Simulation summary

orthorhombic SnPtY [Pnma, orthorhombic] | r2SCAN | bulk modulus K: 119 GPa
cubic PtGe [P2_13, cubic] | r2SCAN | net magnetization: 0.0 μ_B/atom
rhombohedral AlSi [R-3m, rhombohedral] | r2SCAN | mass per unit volume: 2.16 g/cm^3 | decomposition energy (negative if stable): 245 meV/atom | cohesive energy (E_coh): 3.89 eV per atom | N(EF): 0.30 per eV per atom
hexagonal GaMn2TiC2 [P6_3/mmc, hexagonal], j: 0.5, double counting: fixed, bands: r2scan, kelvin: 600 | r2SCAN+DMFT at 600 K with J = 0.5 eV and a fixed double counting | smaller of the magnetic-ion shares of the valence and conduction band edge states in DMFT, taken as 0 when no gap exists or a wide band sets it: 0.00 %
triclinic Fe9(OH)27·5H2O [P1, triclinic] | r2SCAN+U+rVV10 | modulus of elasticity in shear: 42 GPa | modulus of elasticity: 106 GPa
triclinic InPtSi2 [P1, triclinic] | r2SCAN | mass per unit volume: 7.70 g/cm^3 | decomposition energy (negative if stable): 81 meV/atom | cohesive energy (E_coh): 4.67 eV per atom | N(EF): 0.23 per eV per atom
rhombohedral IrBi6O12 [R-3, rhombohedral], (0001) slab | r2SCAN (remark: perhaps lowered by a distortion) | γ_surf: 0.4 J/m^2
cementite-type Co3C | r2SCAN | stabilization energy of the best altermagnetic state over the best non-altermagnetic state: -80.4 meV per magnetic atom
monoclinic Sn2Na2Se3 [C2/c, monoclinic] | rev-vdW-DF2 | net magnetization: 0.0 μ_B/atom
LiCoMn2S4 [I-42m], (110) surface | r2SCAN | γ_surf: 0.6 J/m^2
HfTa2W2B4C3 [P-6m2] | PBEsol | bulk modulus K: 331 GPa
monoclinic RuCu2O5 [P2/m, monoclinic] | r2SCAN | net magnetization: 0.0 μ_B/atom
trigonal GaCu4Mn [P-3m1, trigonal], (01-12) slab | r2SCAN | work function: 4.4 eV
Sr3VO5 [P4/ncc] | r2SCAN+U (remark: the magnetic order is undecided) | maximum on-site magnetic moment: 0.72 μB | μ0M: 0.08 T | energy of the lowest non-ferromagnetic order relative to the ferromagnetic state: 0.0 meV per magnetic atom
triclinic TcHo4Rb4Ge [P-1, triclinic] | r2SCAN (remark: 4f moments left out) | net magnetization: 0.0 μ_B/atom
monoclinic FeSc [P2_1/m, monoclinic] | r2SCAN (remark: the magnetic order is undecided) | net magnetization: 0.7 μ_B/atom
orthorhombic AuFeSi2 [C222_1, orthorhombic] | r2SCAN | formation energy per atom: 0.1 eV per atom
NdZr3Ta2 [P4/nmm] | r2SCAN | volume: 23 Å^3/atom
tetragonal RuSbO4 [I4_1md, tetragonal] | r2SCAN | computed energy gap: 0.4 eV
trigonal SnZnN2 [P3m1, trigonal] | r2SCAN+rVV10 | net magnetization: 0.0 μ_B/atom
BiGeSbO6 [P312] | HSE06 | computed smallest valence-to-conduction band separation at the same k-point: 4.18 eV
monoclinic Ti5Te6 [C2/c, monoclinic] | r2SCAN+rVV10 | volume: 24 Å^3/atom
orthorhombic Zn3Be3P4 [Pmm2, orthorhombic], (102) slab | r2SCAN | γ_surf: 0.5 J/m^2
triclinic TaMgO3 [P-1, triclinic], treated as non-magnetic | r2SCAN | formation energy per atom: -2.9 eV per atom
hexagonal SnCdAs [P6_3mc, hexagonal] | r2SCAN+rVV10 | net magnetization: 0.0 μ_B/atom
tetragonal SnInSiSb [P4/nmm, tetragonal] | r2SCAN+rVV10 | formation energy per atom: 0.2 eV per atom
half-Heusler MgNiBi [F-43m] | r2SCAN | mass per unit volume: 8.10 g/cm^3 | decomposition energy (negative if stable): -32 meV/atom | N(EF): 0.48 per eV per atom
trigonal TcMn2O6 [P-31m, trigonal] | r2SCAN | mass per unit volume: 5.84 g/cm^3 | cohesive energy (E_coh): 5.21 eV per atom
orthorhombic Cs2O8Cl2 [Cmmm, orthorhombic] | r2SCAN | formation energy per atom: -0.4 eV per atom; vs experimental value: CsClO4 (Pnma): formation enthalpy = -443.1 kJ/mol (298 K)
monoclinic TaMgBaN3 [C2/c, monoclinic], treated as non-magnetic | r2SCAN | volume: 15 Å^3/atom
triclinic Bi2AlNd [P-1, triclinic] | r2SCAN+rVV10 | mass per unit volume: 8.77 g/cm^3 | decomposition energy (negative if stable): 41 meV/atom | N(EF): 0.31 per eV per atom
tetragonal ZrZn2S4 [P4_122, tetragonal] | r2SCAN+rVV10 | formation energy per atom: -1.2 eV per atom